Simulation summary

Formula	Space group	System	Method	Remark	E_form [eV atom⁻¹]	measured
ZnCdP2O7	C2, no. 5	-	GGA-PBE	-	-1.94	-
Hg2STe	R3m, no. 160	-	PET-MAD-S 1.6 (machine-learned potential)	-	-0.18	-
InGa5P3Sb2As	Pm, no. 6	-	PBE+D3(BJ)	-	-0.25	-
Pb4S3O	-	2D form	MACE-MPA-0 (machine-learned potential)	-	-0.52	-
chalcopyrite MgSiN2	-	-	r²SCAN+SOC	-	-1.34	-
Bi2Sb4Te5Se	P3m1, no. 156	-	PBE+D3(BJ)	-	-0.16	-
cubic double perovskite Cs2InBiCl6	-	-	GGA-PBE	-	-1.46	-
WMoO6	Pm	sheet, 1 layer	LDA	doubtful: it includes the strain energy of another functional's geometry	-2.24	-
AlIn2Ga3P6	Cm, no. 8	-	GGA-PBEsol	-	-0.35	-
Ti2Ni2GeSi	Pmn21, no. 31	-	r²SCAN	doubtful: it includes the strain energy of another functional's geometry	-0.79	-
Lu2Co5RuB4	Cmmm, no. 65	-	GGA-PBEsol	-	-0.55	-
In2PSb	Pmn21	-	PBE+D2	doubtful: it includes the strain energy of another functional's geometry	0.13	-
RuCuAl	F-43m, no. 216	-	r²SCAN	-	0.20	-
Cd3F2Cl4	I4/mmm, no. 139	-	r²SCAN	-	-1.59	-
InGa2AlO6	Cm, no. 8	-	SevenNet-0 (machine-learned potential)	-	-2.07	-
MgBe3O4	P3m1, no. 156	-	GGA-PBE	-	-2.55	-
Al2GaB3N3As3	P-62m, no. 189	-	optB88-vdW	-	-0.18	-
LaYO3	P3m1, no. 156	-	r²SCAN	doubtful: it includes the strain energy of another functional's geometry	-3.79	-
BaFe2PAs	I4mm, no. 107	-	GGA-PBE	-	-0.68	-
B2Nb2SO7	Cm	-	GGA-PBEsol	-	-2.29	-
Sb2SeSI2	Pmc21	-	TPSS	doubtful: it includes the strain energy of another functional's geometry	-0.37	-
Ta3ZrNb2Sn2	Pmm2, no. 25	-	GGA-PBE	doubtful: it includes the strain energy of another functional's geometry	-0.07	-
NbSe2	P63/mmc, no. 194	-	PBE+D3(BJ)	-	-0.85	-
monoclinic Ga2O3	-	-	LDA	doubtful: it includes the strain energy of another functional's geometry	-2.14	formation enthalpy = -1089.1 kJ/mol (monoclinic, 298 K)
MgCdZn3S5	R3m, no. 160	-	PET-OMat-S (machine-learned potential)	-	-0.88	-
YAl3N4	Cm, no. 8	-	GGA-PBE	-	-1.20	-
IrCu	R-3m, no. 166	-	BLYP	doubtful: it includes the strain energy of another functional's geometry	0.12	-
CaBAs	C2/m, no. 12	-	GGA-PBEsol	-	0.24	-
Sb2Te3	R-3m, no. 166	2D form, layer number N = 1	PBE+D3(BJ)	-	-0.03	-
PdAu2	I4/mmm, no. 139	-	PET-MAD-S 1.6 (machine-learned potential)	-	-0.07	-
TiWSn4	Fdd2, no. 43	-	PBEsol+SOC	doubtful: it includes the strain energy of another functional's geometry	-0.11	-
TaMoSe4	Cm, no. 8	2D form, layer number N = 1	PBE+D3(BJ)	-	-0.61	-